Crystal; Space group; System; Theory; Remark; Result
a-InGaZnO4 at a low density of 4.75 g/cm³; -; "O atom (bonded to 2 In and 1 Ga; to 3 In and 1 Ga without the defect; 2.39 Å from the defect) at interstitial H (charge -1; as a hydroxyl; nearest metals In at 2.5 Å, Zn at 2.7 Å, Zn at 2.7 Å, In at 3.6 Å and Ga at 3.6 Å)"; HSE06 on r²SCAN geometries; "such values missed their lab check; a learned potential made the glass; metals trap two of the electrons, and in HSE06 such forms are almost never as stable as charge +1; the sign means little, as η is near 1"; C_Q(¹⁷O) -3.53 MHz
amorphous indium gallium oxide with an atomic In:Ga ratio of 3:1; -; "O atom (bonded to 4 In; 2.99 Å from the defect) at an O vacancy (charge +2; the missing O was bonded to 4 In; nearest metals In at 2.2 Å, In at 2.4 Å, In at 2.7 Å, In at 2.7 Å and In at 3.3 Å)"; HSE06 on r²SCAN geometries; "such values missed their lab check; a learned potential made the glass; includes a lasting rearrangement of the glass"; C_Q(¹⁷O) -3.94 MHz
4H-SiC; -; scandium-on-silicon substitution adjacent to a phosphorus-on-silicon substitution, 4H polytype, charge +1, spin 1/2, on the quasi-cubic site of Si and the quasi-cubic site of Si, about C1 symmetry, nucleus: Si with 4 C at 1.86 to 1.90 Å, 1.88 Å from the atom with the most spin; hybrid DFT (HSE06); -; "Voronoi spin population of the atom 0.004 electrons; site-projected net spin of s character (PAW sphere) -0.003 electrons; integrated p spin density inside the atomic PAW sphere -0.007 electrons; Nd↑ − Nd↓ in the atom's PAW sphere 0.010 electrons"
α-cristobalite SiO2(101) surface with 4.9 NH2/nm²; -; "band of the rock of CH3 bonded to C (mixed with the rock of CH2 bonded to C and N; the 3rd highest in wavenumber of 3 such; 2 modes per cell) at the reacting site after the step N-H* + Hf(NEtMe)4 → N-Hf(NEtMe)3* + HNEtMe, 1.6 nm² supercell"; rev-vdW-DF2; "not checked against measurements; one of several forms of this termination; the product may have lower forms"; IR intensity per cell with the field normal to the surface 0.9 km/mol
pristine cobalt (0001) substrate; -; C atom (bonded to 2 H, N and C) of intact adsorbed BuNH2, surface concentration Γ = 1.19 nm⁻²; r²SCAN ΔSCF on r²SCAN+rVV10 geometries; "not checked against measurements; the hole is probably overscreened in this small cell"; "core-level C 1s binding-energy shift (relative to C bonded to 2 H, N and C in gaseous BuNH2, after adding the adsorbate-free surface's work function) -0.33 eV; final-state (screening) part of the C 1s shift (relative to C bonded to 2 H, N and C in gaseous BuNH2, after adding the adsorbate-free surface's work function) -2.14 eV"
Ru; #194; cleavage fracture on a (0001) plane decorated with Mo_Ru substitutional defects, 3.95 Mo atoms/nm² (1 per 4 primitive surface cells), charge-neutral supercell, cleaved between atomic layers 2.13 Å apart; DFT (r2SCAN); -; "rigid decohesion energy at an opening of 2.2 Å 5.437 J/m^2; decohesion energy for complete rigid separation 5.959 J/m^2"
NiAl; #221; fluorine atoms randomly occupying nickel lattice sites, 11.8 defects per 100 lattice sites, i.e. 24% of the Ni sublattice; LDA on PBEsol geometries; the lattice partly rebuilt itself on relaxing; electronic density of states at the Fermi energy, N(EF) 0.32 states/(eV atom)
reaction Al(hfac)Cl2* → Al(hfac)Cl* + Cl* on Al/Cu-terminated η2-CuAl(001) (axes b < c < a); -; hfac: hexafluoroacetylacetonate; rev-vdW-DF2; -; "aluminum-chlorine distance in the activated complex (bond being broken) 3.27 angstrom; magnitude of the imaginary vibrational wavenumber at the saddle point, slab kept rigid 11 cm^-1; transition-state net Bader charge of the adsorbate -2.17 e; E_ZPE(TS) − E_ZPE(IS) 0.00 eV"
bare monoclinic HfO2(001); -; intact adsorbed HCOOH, coverage 0.95 per nm²; r²SCAN on r²SCAN+rVV10 geometries; "the surface is metastable, as it has a lower form; at best metastable, as a reacted form is lower; a bond of the surface opens"; adsorbate-induced VL shift vs. the surface before adsorption -0.10 eV
pristine (111) facet of Ir; -; ordered monolayer of the sulfonic acid C8H18O3S (R-SO3H → RSO3* + ½ H2, R = octyl); BEEF-vdW on rev-vdW-DF2 geometries; "not checked against measurements; a thicker slab probably binds a little more strongly; a small difference, which magnifies errors"; "energy change per molecule added on taking the packing density from 3.93 to 4.49 per nm² (negative if energy is released) -0.7 eV; energy change per molecule added on taking the packing density from 4.49 to 5.24 per nm² (negative if energy is released) 1.4 eV"
MgO; Fm-3m; Al on Mg's site next to N on O's site, charge 0, atom: Mg with 1 N at 2.07 Å and 5 O at 2.11 to 2.14 Å, 2.1 Å from the defect; PBEsol ΔSCF on r²SCAN geometries; "such values missed their lab check, which had only other elements; the frozen core may make Mg's shifts 10 to 20% too large"; Mg 2p binding energy shift with respect to the pristine bulk -0.50 eV
monoclinic ZrO2; P21/c; Cl on O's site next to La on Zr's site, charge -1, spin 1/2, on the O site with 3 Zr at a mean 2.09 Å, about C1 symmetry, nucleus: Zr with 7 O at 2.06 to 2.30 Å, 3.09 Å from the atom with the most spin; DD-PBE0 on HSE06 geometries; "hardly checked against measurements for such a metal; the orbital term is left out, and may be large; the isotropic part lacks core polarization"; axial hyperfine parameter b of ⁹¹Zr (defined by A∥ = a + 2b) -7.11 MHz
amorphous indium gallium oxide with an atomic In:Ga ratio of 1:2; -; "O atom (neighbours Ga at 1.85 Å (which has 4 O), Ga at 1.97 Å (4 O), Ga at 2.35 Å (5 O), In at 2.42 Å (6 O); 2.65 Å from the defect) at an O vacancy (charge +1; the missing O was bonded to 1 In and 2 Ga; nearest metals Ga at 2.0 Å, In at 2.0 Å, Ga at 2.5 Å, Ga at 3.0 Å and Ga at 3.4 Å)"; HSE06 on r²SCAN geometries; "a learned potential made the glass; this form is never the stable one in HSE06"; "spin-up minus spin-down s-electron count in the atomic PAW sphere 0.005 electrons; p component of the local spin magnetization in the PAW sphere 0.039 electrons"
the gas-phase dissociative ionization e⁻ + TaCl5(NH3) → TaCl4(NH3) + Cl⁺ + 2 e⁻; -; -; CCSD(T)//ωB97X-D3(BJ); not checked against measurements; thermochemical reaction threshold ΔE(0 K) 16.65 eV
reaction in which the F⁻ anion splits the Si–O bond of SiF3–OZr(OH)3 (a cluster model of zirconium silicate) in water; -; microsolvated by 3 extra waters, 1 mol/L etchant, associative route; LC-ωPBE-D3(BJ)/SMD//B3LYP-D4; "this method missed its lab check; includes the metal's uptake of water; the metal may hold too few waters; forms with a further bridge, which can be much lower, were left out"; "Gibbs free energy of the reactant complex relative to the separated reactants at 25 °C -21.6 kJ/mol; activation free energy from the separated reactants to the first transition state (Si–F bond formation) at 25 °C -17.0 kJ/mol; Gibbs energy change from the separated reactants to the first intermediate (adduct) at 25 °C -38.0 kJ/mol; Gibbs free energy of TS2 (2 H transfers) relative to the separated reactants at 25 °C -6.8 kJ/mol; second-intermediate free energy referenced to the free reactants (adduct, 25 °C) -21.5 kJ/mol; TS3 free energy relative to the reactants at infinite separation (Si-O bond-forming step with H transfer, T = 25 °C) -1.7 kJ/mol"
4H-SiC(0001)/Al2O3 interface structure; -; "Si atom (bonded to 4 C at 1.87 to 1.94 Å; 3.0 Å from the defect's centre; 3.4 Å into the 4H-SiC from the interface at the Si face (0001) of 4H-SiC) at interstitial H (charge +1; 4.6 Å into the 4H-SiC from the interface at the Si face (0001) of 4H-SiC) in a stack"; HSE06 ΔSCF; "atoms' shifts narrowly missed their lab check; one small model of the interface; the frozen core made Si's shifts 12% too large in test molecules"; Si 2p binding energy minus its average over interior sites of the 4H-SiC without the defect 0.93 eV